Computed values

Task: estimate the r²SCAN+rVV10 result for Na₄EuSi₂Se₆ (C2, #5).
Answer: mean atoms-in-molecules (AIM) charge on Na 0.86 e, mean atoms-in-molecules (AIM) charge on Eu 1.47 e, mean atoms-in-molecules (AIM) charge on Si 1.67 e and mean atoms-in-molecules (AIM) charge on Se -1.37 e

Task: estimate the r²SCAN+rVV10 result for the thallium bismuth scandium telluride Tl₃BiSc₂Te₆ (C2/m, #12).
Answer: energy above the ground-state hull 6 meV per atom, cohesive energy per atom 3.58 eV atom⁻¹, ρ_calc 7.16 g/cm³ and formation energy with SOC -0.772 eV atom⁻¹

Task: estimate the DFT (r2SCAN) result for the Ba-Pd-Pt-Ga compound Ba₂Pd₃PtGa₄ (P4̄m2, #115).
Answer: shear modulus μ 12.3 GPa, elastic modulus (E) 35.0 GPa, ν 0.42, ρ_calc 8.35 g/cm³, inverse volume compressibility 75.4 GPa and universal anisotropy factor AU 25

Q: What does r²SCAN+rVV10 give for the vanadium telluride VTe₃ (P2₁/c, #14)?
A: The computed bandgap energy is 0.46 eV.

Q: What does r²SCAN+U+rVV10 give for PuTiBr6 (C2/m)?
A: The magnitude of ms(Pu) with SOC is 4.65 μB, the magnitude of ms(Ti) with SOC is 0.90 μB and the total spin mag. moment incl. SO coupling is 5.86 μB per formula unit.

Task: estimate the r²SCAN+rVV10 result for 2H-VSe₂ (P6₃/mmc, #194).
Answer: highest spin moment in any atom-centred sphere 1.05 μB

Task: estimate the DFT (r2SCAN) result for the Sc-Zn-Al compound ScZnAl (P6₃/mmc, #194).
Answer: Zn–Al nearest-neighbor distance 2.52 Å and Sc–Zn nearest-neighbor distance 2.99 Å

Task: estimate the r²SCAN+rVV10 result for the Sr-In-Bi compound Sr₂In₃Bi₃ (Pmmm, #47).
Answer: interband imaginary permittivity ε″ at 0.5 eV 90, interband imaginary permittivity ε″ at 0.75 eV 75, interband imaginary permittivity ε″ at 1 eV 57, interband imaginary permittivity ε″ at 1.25 eV 41, interband imaginary permittivity ε″ at 1.5 eV 30 and interband imaginary permittivity ε″ at 2 eV 20

Q: What does DFT (r2SCAN) give for the Sc-Zr compound Sc₅Zr₂ (C2/c, #15)?
A: The Sc 3d partial density of states at the Fermi level per eV per Sc atom is 0.77 and the Zr 4d partial density of states at the Fermi level per eV per Zr atom is 0.92.

Q: What does r²SCAN+rVV10 give for the strontium indium selenide SrIn₂Se₄ (Cccm, #66)?
A: The absolute value of the nuclear quadrupole coupling constant of indium is 135 MHz and the highest nuclear quadrupole resonance frequency of indium is 21.8 MHz.

Task: estimate the r²SCAN + spin-orbit coupling result for the potassium yttrium magnesium sulfide KYMgS₃ (P2₁/m, #11).
Answer: SOC-induced valence-band spin splitting 0.00 meV, spin-splitting coefficient αVB 0.00 eV Å, SOC-induced conduction-band spin splitting 0.00 meV and conduction-band spin-splitting coefficient α 0.00 eV Å

Task: estimate the DFT (r2SCAN) result for RbAlTi2O6 (C2/c).
Answer: electric field gradient (EFG) Vzz at rubidium nuclei 6.13 ×10²¹ V/m², asymmetry parameter η of the Rb EFG tensor 0.59, absolute value of the nuclear quadrupole coupling constant of rubidium 19.8 MHz, highest nuclear quadrupole resonance frequency of rubidium 10.4 MHz, electric field gradient (EFG) Vzz at aluminum nuclei 0.87 ×10²¹ V/m² and asymmetry parameter η of the Al EFG tensor 0.38

Task: estimate the DFT (r2SCAN) result for the lutetium copper sulfide LuCuS₂ (Pnma, #62).
Answer: ΔEf -1.55 eV atom⁻¹

Q: What does DFT (r2SCAN) give for the Ba-Ag-Zn compound Ba₃Ag₂Zn₃ (Cmcm, #63)?
A: The avg. Bader vol. (Ba) is 31.5 Å³, the avg. Bader vol. (Ag) is 31.5 Å³ and the avg. Bader vol. (Zn) is 29.7 Å³.

Task: estimate the DFT (r2SCAN) result for BaZnGeO₄ (P6₃, #173).
Answer: mean atoms-in-molecules (AIM) charge on Ba 1.65 e, mean atoms-in-molecules (AIM) charge on Zn 1.31 e, mean atoms-in-molecules (AIM) charge on Ge 2.42 e and mean atoms-in-molecules (AIM) charge on O -1.35 e

Q: What does r²SCAN+rVV10 shifted to the HSE06 gap give for C₅H₉NOS (P2₁/c, #14)?
A: The energy at which direct absorption first reaches 1 per micrometre is 5.11 eV, the computed absorption onset energy minus bandgap is 0.06 eV, the energy at which direct absorption first reaches 10 per micrometre is 5.37 eV, the α_direct at λ = 589 nm is 0.00 per μm and the photovoltaic efficiency limit of a 0.5 μm film from direct optical transitions is 0.0 %.

Q: What does DFT (r2SCAN) give for Zn₂(AsO₄)(OH) (Pnnm, #58)?
A: The energy above the ground-state hull is 0.0 meV per atom, the cohesive energy per atom is 3.97 eV atom⁻¹ and the ρ_calc is 4.45 g/cm³.
Experimentally, it has a density of 4.475 g/cm³ (single crystal, 288 K).

Q: What does DFT (r2SCAN) give for the Ti-Al compound Ti₅Al₃ (Cmmm, #65)?
A: The ΔEf is -0.33 eV atom⁻¹.

Task: estimate the DFT (r2SCAN) result for the Sc-Fe-Zn compound Sc₆Fe₂Zn (Immm, #71).
Answer: density of states at the Fermi energy 0.89 per eV per atom

Task: estimate the DFT (r2SCAN) result for MgFeGe2 (Cmcm).
Answer: average volume per atom 15.6 Å3/atom

Q: What does r²SCAN+rVV10 shifted to the HSE06 gap give for the lithium barium platinum chloride Li₂BaPtCl₈ (P1̄, #2)?
A: The long-wavelength limit of the optical refractive index n∞ is 1.96, the high-frequency dielectric constant ε∞ is 3.85, the RI at 589 nm is 2.06, the birefringence in the long-wavelength limit is 0.072, the optical anisotropy Δn (589 nm) is 0.090 and the energy at which direct absorption first reaches 1 per micrometre is 2.89 eV.

Task: estimate the DFT (r2SCAN) result for Hf2ON2 (P1).
Answer: avg. Bader vol. (Hf) 10.7 Å³, avg. Bader vol. (O) 12.8 Å³ and avg. Bader vol. (N) 14.6 Å³

Task: estimate the r²SCAN+rVV10 result for C13H15N3O2 (P-1).
Answer: bulk modulus 15 GPa

Task: estimate the DFT (r2SCAN) result for the Ba-Pt-Sn compound BaPt₂Sn (Pnma, #62).
Answer: bandgap calculated with spin–orbit coupling (SOC) 0.00 eV